According to HSE06 on r2SCAN geometries, the recoil ejection of HfBr2 from the surface of non-crystalline HfO2 bearing 6.7 OH nm⁻², then with Br in place of OH at 6.7 nm⁻² (kick along the outward normal to the group HfBr2 as a whole, which has 2 Hf-O and 1 Hf-Br bonds to the surface and whose Hf lies 2.07 Å below the highest atom, 1.19 nm² cell at 0 K) (remark: not checked against measurements; may be of another electronic state than r2SCAN's; a learned potential made the glass) has a ΔE for removal of neutral HfBr2 to infinity (all atoms frozen) of 11.54 eV.